Calculated properties

compound  space group  case  theory  remark  result  experiment
NiAg₃Br₈  C2/m  -  r2SCAN+U+rVV10  -  mean atomic volume 26.4 Å³ per atom  -
Zn3In2Se6  R3  Mg on In's site, site 3a at 0 0 0.16  r2SCAN+rVV10 with HSE06 band edges  further charges may be stable  (1-/0) defect level above the top of the valence band 0.41 eV; (1-/0) defect level below the bottom of the conduction band 1.47 eV  -
SnGe6Se8  R-3  -  r2SCAN+rVV10  -  shortest Ge–Se distance 2.52 Å; shortest Sn–Se distance 2.72 Å  -
NiMnSc2O6  P21/c  (111) surface, ending in 3 O over 2 O, from the bulk band edges  r2SCAN+U  -  ionization potential (IP) 6.73 eV  -
MoMgTeO₆  P2₁2₁2  antisite Mo on the Te sublattice  r2SCAN+rVV10 with HSE06 band edges  further charges may be stable  ZPL of the conduction-band-to-defect transition (initial charge state +2) 2.38 eV; Franck–Condon shift for electron capture at charge +2 1.00 eV; ⟨ħω⟩ (e⁻ capture, initial q = +2) 70 meV; lower-bound Huang-Rhys factor for capture of an electron by the defect with charge +2 14.4; classical activation energy for non-radiative electron capture by a centre of charge +2 0.48 eV; photoluminescence peak energy for radiative recombination of a conduction-band electron with the defect in charge state +2 1.38 eV  -
NbTi₂Si₆(010) surface  C222  terminated by half a layer of Nb, with 2 Si beneath  DFT-r2SCAN  -  outward relaxation of surface Nb atoms relative to the slab center -0.24 Å  -
BeK₂F₄(001) surface  Pnma  K-terminated, with 2 F beneath  DFT-r2SCAN  -  surface energy per unit area 0.31 J m-2  -
TlNa₃Cs₂O₄(100) surface  P2₁/c  Na-terminated, with Na and 2 Cs beneath, from the bulk band edges  DFT-HSE06  -  E_vac − E_CBM 1.05 eV  -
1T-Ta₂CS₂  P-3m1  neutral C vacancy, under carbon-rich conditions  r2SCAN+rVV10  -  defect formation enthalpy ΔHf 2.10 eV  -
57R-SiC(10-14) surface  -  terminated by Si (out of Si₂C), with half a layer of C, Si (out of SiC₂), C, half a layer of Si₄C₄, Si, SiC, C (out of SiC), Si (out of SiC), C, Si₃C₄ (out of Si₄C₄) and Si beneath  DFT-r2SCAN  -  work function Φ 4.61 eV  SiC (phase not stated): work function 3.5 eV (effective Richardson value, thermionic emission)
Sn₂CdCaSe₄  P2/m  -  r2SCAN+rVV10  -  shortest Cd–Se distance 2.88 Å; shortest Ca–Se distance 2.92 Å; shortest Sn–Se distance 2.98 Å  -
Y2Ni3PdGa4  P-4m2  (001) surface, ending in Y over Ni  DFT-r2SCAN  -  work function Φ 2.70 eV  -
Cd₄Te₃S(100) surface  Pmn2₁  Cd-terminated, with 2 Te beneath, from the bulk band edges  DFT-HSE06  -  E_vac − E_CBM 4.21 eV  -
AgLaSrSe₂S  Cmcm  Zr replacing La  r2SCAN+rVV10 with HSE06 band edges  further charges may be stable  (0/1+) defect level above the top of the valence band 1.71 eV; (0/1+) defect level below the bottom of the conduction band 0.60 eV  -
SnCd₂GeP₄  I-4  H in an interstitial position, optimal growth conditions for forming the defect  r2SCAN with HSE06 band edges  further charges may be stable  defect formation energy at mid-gap 1.25 eV  -
C8H12N2NiO4S2  P21  -  r2SCAN+rVV10  -  theoretical monolayer energy gap 3.02 eV; theoretical smallest monolayer direct gap within a single spin channel 3.44 eV  -
Sc₁₀Ge₆C(10-11) surface  P-31m  Ge-terminated, with Sc and Sc beneath  DFT-r2SCAN  -  tensile surface stress τ averaged over in-plane directions 0.4 N/m  -
Y₂C₃N₆  R-3c  N vacancy  DFT-HSE06  -  (0/1+) defect level above the top of the valence band 3.97 eV; (0/1+) defect level below the bottom of the conduction band 1.25 eV; (1-/0) defect level above the top of the valence band 4.47 eV; (1-/0) defect level below the bottom of the conduction band 0.75 eV; (2-/1-) defect level above the top of the valence band 4.99 eV; (2-/1-) defect level below the bottom of the conduction band 0.23 eV  -
NiCrSe4  P2/m  -  r2SCAN+rVV10  -  total magnetic moment per atom 0.00 μB per atom  -
Sb₂S₃  C2/m  P replacing S, most favourable growth environment for this defect, position 4i, (x, y, z) = (0.29, 0, 0.37)  r2SCAN+rVV10 with HSE06 band edges  further charges may be stable  defect formation energy at the valence band maximum (q = +1) 1.05 eV; defect formation energy at the valence band maximum (q = -1) 1.88 eV  -
Ge₂SiO₆  C2/c  F replacing O, 8f lattice site located at 0.1, 0.17, 0.16  r2SCAN with HSE06 band edges  -  number of singly occupied orbitals in the +1 charge state 0.00; number of singly occupied orbitals in the 0 charge state 1; number of singly occupied orbitals in the -1 charge state 0.00  -
Au3SbS3  R3c  N on S's site, in the growth that favours it most  r2SCAN with HSE06 band edges  -  defect formation energy at mid-gap 3.22 eV  -
NASICON-type Ti₂P₃O₁₂(10-11) surface  -  terminated by O (out of TiO), with half a layer of O, P, O, O, Ti (out of TiO) and O beneath  DFT-r2SCAN  -  surface energy per unit area 0.86 J m-2  -
TaY₃O₇  Cmcm  O vacancy, site multiplicity 16, Wyckoff letter h, frac. coords 0.2 0.38 0.53  DD-RSH-CAM  The perfect crystal gains by a distortion that a defect or a carrier set off in another calculation, so it is probably unstable at 0 K, and these numbers are for the undistorted form  (0/2+) defect level above the top of the valence band 4.81 eV; (0/2+) defect level below the bottom of the conduction band 1.65 eV; (1-/0) defect level above the top of the valence band 4.87 eV; (1-/0) defect level below the bottom of the conduction band 1.59 eV; (2-/1-) defect level above the top of the valence band 5.11 eV; (2-/1-) defect level below the bottom of the conduction band 1.35 eV  -